DFT results

We ran PBE on the neutral Zr_Ni defect in C16 NiZr2 (24-atom host supercell) and found that its mean outward relaxation of the nearest neighbours around the defect is 0.121 angstrom and its greatest distance moved by any host atom is 0.134 angstrom.
When the neutral V_O defect (site 1 of 4) in Ge3SiO8 (space group No. 5) (24-atom host supercell) is calculated with PBE, the mean outward relaxation of the nearest neighbours around the defect is -0.282 angstrom and the greatest distance moved by any host atom is 0.397 angstrom.
When the neutral Al_In defect in Al2InP3 (space group No. 44) (30-atom host supercell) is calculated with PBEsol, the mean outward relaxation of the nearest neighbours around the defect is -0.138 angstrom and the greatest distance moved by any host atom is 0.139 angstrom.
When a neutral Si vacancy (next to 3 Co, 1 Ni and 6 Si) in TiCo2NiSi5 (space group Imm2) (36-atom cell) is calculated with PBEsol, the mean outward relaxation of the nearest neighbours around the defect is -0.015 angstrom and the greatest distance moved by any host atom is 0.166 angstrom.
When the neutral As_Al defect in AlBa3As3 (space group No. 64) (28-atom host supercell) is calculated with PBE, the mean outward relaxation of the nearest neighbours around the defect is 0.121 angstrom and the greatest distance moved by any host atom is 0.163 angstrom.
We ran PBEsol on the neutral V_O defect (site 4 of 4) in Zn2CdMgO4 (space group No. 6) (32-atom host supercell) and found that its mean outward relaxation of the nearest neighbours around the defect is -0.217 angstrom and its greatest distance moved by any host atom is 0.385 angstrom.
When the neutral Si_Ge defect in GeSi2O6 (space group No. 5) (36-atom host supercell) is calculated with PBEsol, the mean outward relaxation of the nearest neighbours around the defect is -0.115 angstrom and the greatest distance moved by any host atom is 0.140 angstrom.
We ran PBEsol on the neutral C_Si defect in wurtzite silicon carbide (36-atom host supercell) and found that its mean outward relaxation of the nearest neighbours around the defect is -0.214 angstrom and its greatest distance moved by any host atom is 0.215 angstrom.
We ran PBEsol on the neutral P_Ga defect in chalcopyrite AlGaP2 (32-atom host supercell) and found that its mean outward relaxation of the nearest neighbours around the defect is -0.007 angstrom and its greatest distance moved by any host atom is 0.049 angstrom.
When the neutral V_Cs defect in Mn2CsP2 (space group No. 139) (25-atom host supercell) is calculated with PBEsol, the mean outward relaxation of the nearest neighbours around the defect is -0.029 angstrom and the greatest distance moved by any host atom is 0.174 angstrom.
We ran PBEsol on the neutral Sc_In defect in InSc2N3 (space group No. 71) (30-atom host supercell) and found that its mean outward relaxation of the nearest neighbours around the defect is -0.059 angstrom and its greatest distance moved by any host atom is 0.082 angstrom.
We ran PBEsol on the neutral V_Al defect (site 3 of 3) in Al3Ga2As5 (space group No. 1) (30-atom host supercell) and found that its mean outward relaxation of the nearest neighbours around the defect is -0.254 angstrom and its greatest distance moved by any host atom is 0.274 angstrom.